Computed values

1. rutile TiO2, (100) film strained 25% of the way to the lattice of IrO2, space group P42/mnm: HSE06 on r²SCAN+rVV10 geometries (remark: not checked against measurements; its symmetry isn't settled) calculated band gap 3.38 eV
2. layered hexagonal (held flat) AlN with Yb on 25% of the cation sites, stress-free, one quasi-random Al36Yb12N48 cell: HSE06 on r²SCAN+rVV10 geometries (remark: this method missed its lab check; 4f levels left out) calculated band gap (counting any defect levels) 2.98 eV
3. (001)-oriented SrTiO3/SrZrO3 perovskite superlattice, 1 and 1 cation planes in turn, stress-free, space group Pc: PBEsol (remark: not checked against measurements) calculated band gap 2.65 eV
4. antipolar orthorhombic (Pbca) ZrO2 with Gd on 12.5% of the cation sites, Si on 6.25% of the cation sites and compensating vacancies on 3.12% of the O sites, stress-free, one quasi-random Zr26Gd4Si2O62 cell: HSE06 on r²SCAN+rVV10 geometries (remark: not checked against measurements; 4f levels left out) calculated band gap (counting any defect levels) 5.26 eV
5. Cd:ZrO2 in the antipolar Pbca phase, 3.12 cation% Cd, with compensating V_O on 1.56% of O sites, stress-free, one quasi-random Zr31CdO63 cell: HSE06 on r²SCAN+rVV10 geometries (remark: not checked against measurements) calculated band gap (counting any defect levels) 4.77 eV
6. (Zn, O)-codoped AlN in the layered hexagonal structure (buckling fixed at zero, 2.08% cation and 2.08% anion substitution, respectively), stress-free, one quasi-random Al47ZnN47O cell: HSE06 on r²SCAN+rVV10 geometries (remark: this method missed its lab check) calculated band gap (counting any defect levels) 4.66 eV
7. polar orthorhombic (Pca21) HfO2 with uncompensated vacancies on 3.12% of the O sites, stress-free, Hf32O62 cell, uniform polarization reversal with oxygen crossing the cation planes, through Pbcm: HSE06 on r²SCAN+rVV10 geometries calculated band gap (at the transition state) 2.64 eV
8. wurtzite AlN doped with 33.3% Yb on the cation sites, stress-free, one quasi-random Al32Yb16N48 cell, uniform polarization reversal through the layered hexagonal structure: HSE06 on r²SCAN+rVV10 geometries (remark: 4f levels left out) calculated band gap (at the transition state) 2.64 eV
9. rock-salt MgO supercell with 4 of its 16 Mg atoms replaced by Be, one quasi-random cell, (001) film at +2% biaxial strain, space group P1: PBEsol (remark: not checked against measurements) calculated band gap 4.35 eV
10. rutile TiO2 with 2 Ti replaced by Al and 1 oxygen vacancy in a supercell of 16 formula units, lowest arrangement found, (001) film at +1% biaxial strain, space group Cm: DD-PBE0 on r²SCAN+rVV10 geometries (remark: not checked against measurements; the rutile cell can't hold a distortion that may lower it) calculated band gap 3.32 eV
11. Mg/Hf co-substituted wurtzite Al0.75Sc0.25N with cation-site fractions of 4.17% Mg and 4.17% Hf, stress-free, one quasi-random Al32Sc12Hf2Mg2N48 cell: HSE06 (remark: this method missed its lab check) calculated band gap (counting any defect levels) 4.38 eV
12. polar orthorhombic (Pca21) ZrO2 with Yb on 6.25% of the cation sites and compensating vacancies on 1.56% of the O sites, stress-free, one quasi-random Zr30Yb2O63 cell, lowest unconstrained path found for polarization reversal in 32 formula units: HSE06 on r²SCAN+rVV10 geometries (remark: 4f levels left out) calculated band gap (at the transition state) 5.30 eV
13. rutile TiO2 with 2 Ti replaced by Sc and 1 oxygen vacancy in a supercell of 12 formula units, lowest arrangement found, stress-free, space group Pm: DD-PBE0 on r²SCAN+rVV10 geometries (remark: not checked against measurements; the rutile cell can't hold a distortion that may lower it) calculated band gap 3.32 eV
14. wurtzite Al0.75Sc0.25N with hafnium substituted on 6.25% of cation sites and a compensating cation-vacancy concentration of 2.08% of cation sites, stress-free, one quasi-random Al32Sc12Hf3N48 cell, lowest unconstrained path found for polarization reversal in 48 formula units: HSE06 on r²SCAN+rVV10 geometries calculated band gap (at the transition state) 3.60 eV
15. Sc:Hf0.5Zr0.5O2 in the antipolar Pbca phase, 18.8 cation% Sc, with compensating V_O on 4.69% of O sites, stress-free, one quasi-random Hf13Zr13Sc6O61 cell: PBEsol (remark: not checked against measurements) calculated band gap (counting any defect levels) 3.82 eV
16. perovskite (BaTiO3)_8 cell with 1 O missing and Y occupying 2 of the Ti positions, lowest arrangement found, stress-free, space group P1: r²SCAN+rVV10 (remark: not checked against measurements) calculated band gap 3.12 eV
17. wurtzite GaN doped with 25% In on the cation sites, stress-free, one quasi-random Ga36In12N48 cell: HSE06 (remark: this method missed its lab check) calculated band gap (counting any defect levels) 2.36 eV
18. tetragonal HfO2:La,Nb (P42/nmc, 6.25% La and 6.25% Nb relative to all cations), stress-free, one quasi-random Hf28La2Nb2O64 cell: HSE06 on r²SCAN+rVV10 geometries (remark: not checked against measurements; the tetragonal cell is distorted, and is tetragonal only on average) calculated band gap (counting any defect levels) 4.81 eV
19. layered hexagonal Ga0.75Sc0.25N alloyed with Y (8.33% of the cation sublattice), flat layers imposed, stress-free, one quasi-random Ga32Sc12Y4N48 cell: HSE06 on r²SCAN+rVV10 geometries (remark: this method missed its lab check) calculated band gap (counting any defect levels) 2.57 eV
20. SrTiO3-based perovskite alloy with 1 La on the Sr sublattice and 1 Al on the Ti sublattice per 4 formula units, lowest arrangement found, (001) film clamped to the lattice of SrVO3, space group P2: HSE06 on r²SCAN+rVV10 geometries (remark: not checked against measurements; for one orientation of the dopants) calculated band gap 3.54 eV
21. perovskite LaAlO3, (001) film at 0% biaxial strain, space group C2/c: HSE06 on r²SCAN+rVV10 geometries (remark: not checked against measurements; its symmetry isn't settled) calculated band gap 5.29 eV
22. monoclinic P21/c ZrO2 co-doped with Gd (6.25%) and Nb (6.25%) on the cation sublattice, stress-free, one quasi-random Zr28Gd2Nb2O64 cell: HSE06 (remark: not checked against measurements; 4f levels left out) calculated band gap (counting any defect levels) 4.65 eV
23. 4L-MoS2 in the AbA-BcB-AbA-BcB configuration, sites lettered from the bottom, anions in capitals: HSE06 on r²SCAN+rVV10 geometries (remark: not checked against measurements) calculated band gap 1.53 eV
24. vanadium and nitrogen co-doped monoclinic HfO2 (P21/c) with cation-site and anion-site dopant fractions of 12.5% and 6.25% respectively, stress-free, one quasi-random Hf28V4O60N4 cell: LDA (remark: not checked against measurements) calculated band gap (counting any defect levels) 1.97 eV
25. antipolar orthorhombic (Pbca) HfO2 with Ba on 3.12% of the cation sites and compensating vacancies on 1.56% of the O sites, clamped to the polar phase's (111) plane at -1% biaxial strain, in its own lowest orientation, one quasi-random Hf31BaO63 cell: HSE06 on r²SCAN+rVV10 geometries (remark: not checked against measurements) calculated band gap (counting any defect levels) 5.82 eV
26. polar orthorhombic (Pca21) Hf0.5Zr0.5O2 with La on 6.25% of the cation sites and compensating vacancies on 1.56% of the O sites, (001) film at -3% biaxial strain, one quasi-random Hf15Zr15La2O63 cell: HSE06 on r²SCAN+rVV10 geometries (remark: not checked against measurements) calculated band gap (counting any defect levels) 5.28 eV
27. Ca-Si codoped zincblende GaN with 8.33% and 8.33% of the cations replaced, respectively, stress-free, one quasi-random Ga40Ca4Si4N48 cell: HSE06 on r²SCAN+rVV10 geometries (remark: this method missed its lab check) calculated band gap (counting any defect levels) 2.70 eV
28. layered hexagonal (held flat) ZnO with Na on 4.17% of the cation sites and Sc on 4.17% of the cation sites, stress-free, one quasi-random Zn44Na2Sc2O48 cell: HSE06 on r²SCAN+rVV10 geometries (remark: this method missed its lab check) calculated band gap (counting any defect levels) 2.72 eV
29. wurtzite GaN with Lu on 50% of the cation sites, stress-free, one quasi-random Ga24Lu24N48 cell, uniform polarization reversal through the layered hexagonal structure: HSE06 on r²SCAN+rVV10 geometries calculated band gap (at the transition state) 2.22 eV
30. oxygen-deficient m-ZrO2, S.G. P21/c, 1.56% of the oxygen sublattice vacant without charge compensation, stress-free, Zr32O63 cell: PBEsol (remark: not checked against measurements) calculated band gap (counting any defect levels) 1.17 eV
31. (In, Mo) co-doped rutile TiO2 with 2 In and 1 Mo on Ti sites in 8 formula units, lowest arrangement found, stress-free, space group Imm2: DD-PBE0 on r²SCAN+rVV10 geometries (remark: not checked against measurements) calculated band gap 3.51 eV
32. SrHfO3 perovskite with 2 H_i and 1 V_Sr per 8 f.u., lowest arrangement found, stress-free, space group Pm: r²SCAN+rVV10 (remark: not checked against measurements) calculated band gap 4.48 eV